Simulation summary

orthorhombic strontium copper oxide (Sr2Cu3O5) (space group Cmmm, #65) / r2SCAN+U / ρ 5.61 g/cc / decomposition energy ΔEd (compound minus competing phases) 10 meV/atom
TiRu2P3 (space group P21/c), no spin / r2SCAN+rVV10 / ρ 6.74 g/cc / cohesive energy 5.58 eV/atom
monoclinic bismuth ruthenium tantalum oxide (BiRuTaO7) (space group P21, #4) / r2SCAN+rVV10 / ρ 7.83 g/cc / decomposition energy ΔEd (compound minus competing phases) 63 meV/atom / cohesive energy 5.55 eV/atom / DOS at EF 0.13 per eV per atom
tetragonal CoNa2O7P2 (space group P-421m, #113) / r2SCAN+U+rVV10 / ρ 3.09 g/cc / decomposition energy ΔEd (compound minus competing phases) 14 meV/atom
triclinic cobalt hafnium tin oxide (CoHfSnO6) (space group P-1, #2) / r2SCAN+U+rVV10 / ρ 7.28 g/cc / decomposition energy ΔEd (compound minus competing phases) 121 meV/atom
tetragonal dysprosium manganese silicide (DyMn3Si) (space group P4/nmm, #129) / r²SCAN / ρ 6.75 g/cc / decomposition energy ΔEd (compound minus competing phases) 47 meV/atom / DOS at EF 0.82 per eV per atom
rhombohedral In2O3 / r²SCAN / ρ 7.23 g/cc / cohesive energy 4.49 eV/atom [experiment: density 7.31 g/cm³ (corundum type, calculated from cell); In2O3 (Ia-3): cohesive energy 4.49 eV per atom]
tetragonal intermetallic Sm2Au9Al14 (space group I4/mmm, #139) / r²SCAN / ρ 8.68 g/cc / decomposition energy ΔEd (compound minus competing phases) 3 meV/atom / DOS at EF 0.35 per eV per atom
orthorhombic indium molybdenum nitride (InMo3N5) (space group Pmm2, #25) / r²SCAN / ρ 7.61 g/cc / decomposition energy ΔEd (compound minus competing phases) 72 meV/atom / cohesive energy 5.19 eV/atom / DOS at EF 0.23 per eV per atom
monoclinic cobalt iron vanadium oxide (CoFe3V2O10) (space group C2, #5) / r2SCAN+U / ρ 4.16 g/cc / decomposition energy ΔEd (compound minus competing phases) 43 meV/atom
monoclinic chromium iridium selenide (Cr2IrSe5) (space group Pm, #6) / r2SCAN+rVV10 / ρ 7.33 g/cc / decomposition energy ΔEd (compound minus competing phases) 57 meV/atom / cohesive energy 4.19 eV/atom / DOS at EF 0.21 per eV per atom
orthorhombic cadmium manganese oxide (Cd2MnO4) (space group Pbam, #55) / r2SCAN+U / ρ 7.10 g/cc / decomposition energy ΔEd (compound minus competing phases) 30 meV/atom